Task: estimate the HSE06 + transition-state theory with a kT/h prefactor result for a C dangling bond (three Si back bonds) near the interface of SiO$_2$ with the polar faces of 4H-SiC (0.8 Å into the 4H-SiC from interface 2, the C face, (000-1), of 4H-SiC against SiO2, total charge -1, reaction: C-H + H in a bond of the channel → bare C + H2) (remark: one path at one site in one model; the bonds that change differ from those named; an end point may not be fully relaxed; more than one step, with one saddle converged; the reactants have a lower arrangement; this method missed its lab check).
Answer: log10(k$_f$/s⁻¹) with zero-point energy correction at 125 °C 6.0 and log10(k$_f$/s⁻¹) with zero-point energy correction at 400 °C 9.0